First-principles data

We ran r2SCAN on HSE06 geometries on substitutional Be on the Si site complexed with substitutional Ga on the Si site (Be$_{\mathrm{Si}}$–Ga$_{\mathrm{Si}}$) in 4H-silicon carbide [P6$_3$mc] (4H phase, net charge 0, total spin 1/2, both on silicon h sites, approximate point group C1) (remark: not fully relaxed; probably depends on the cell's size) and found that its spin population summed over all Be atoms is 0.02 electrons, its spin population summed over all C atoms is 0.95 electrons, its spin population summed over all Ga atoms is 0.00 electrons and its spin population summed over all Si atoms is 0.02 electrons.
We ran HSE on substitutional Be on the Ga site complexed with substitutional In on the Ga site (Be$_{\mathrm{Ga}}$–In$_{\mathrm{Ga}}$) in alpha-gallium nitride (defect charge 0, electron spin 1/2, point symmetry ~C1) and found that its spin population summed over all Be atoms is 0.01 electrons, its spin population summed over all Ga atoms is -0.01 electrons, its spin population summed over all In atoms is 0.00 electrons and its spin population summed over all N atoms is 1.01 electrons.
When a Be substitutional (Be$_{\mathrm{C}}$) in cubic C (carbon) [Fd$\bar{3}$m] (+1 charge state, S = 3/2, nearly tetrahedral (Td) symmetry) is calculated with r2SCAN on HSE06 geometries, the spin population summed over all Be atoms is 0.26 electrons and the spin population summed over all C atoms is 2.74 electrons.